Calculated properties

| compound | space group | method | remark | E_f [eV per atom] |
|---|---|---|---|---|
| YAuGa | P6_3/mmc | HSE06 | - | -0.9 |
| Hf4Si3GeS4 | I-42m | LDA | doubtful: it includes the strain energy of another functional's geometry | -1.3 |